crystal, system, functional, remark, result
"Al(CH3CH(CH2)CH3)3Br surface species on the (Al,Sc)-terminated Al3Sc(111) facet", -, rev-vdW-DF2, -, smallest bond length between Br of the adsorbate and Al of the surface 2.78 Å; smallest bond length between Br of the adsorbate and Sc of the surface 2.85 Å; smallest bond length between C of the adsorbate and Sc of the surface 2.61 Å; smallest bond length between H of the adsorbate and Sc of the surface 2.21 Å; aluminum–bromine bond length in the adsorbate 2.69 Å; longest Al-C bond length in the adsorbate 2.04 Å
atomic Br adsorbed on Al-terminated Al3Ta(110), -, rev-vdW-DF2, -, smallest bond length between Br of the adsorbate and Al of the surface 2.58 Å
Al(CH3)3Br adsorbed on Al-terminated γ-TiAl(110), -, rev-vdW-DF2, -, smallest bond length between Br of the adsorbate and Al of the surface 2.53 Å; smallest bond length between C of the adsorbate and Al of the surface 2.46 Å; aluminum–bromine bond length in the adsorbate 2.61 Å; longest Al-C bond length in the adsorbate 2.05 Å
Br adatom on clean NiAl(110), adsorbate surface density 1.08 × 10¹⁸ m⁻², vdW-DF2, -, shortest Br_ads–Al_surf bond distance 2.40 Å
HBr on amorphous Al2O3 (7.2 F per nm²), "molecular adsorption, coverage 0.90 nm⁻²", r2SCAN+rVV10, "one small patch, and a learned potential made the glass; the surface is metastable, as it has a lower form; a bond of the surface opens", "shortest Br_ads–Al_surf bond distance 2.65 Å; minimum H-bond length, adsorbate Br-H···F (H···acceptor distance) 1.57 Å; largest change in bromine-hydrogen bond length on adsorption 0.076 Å"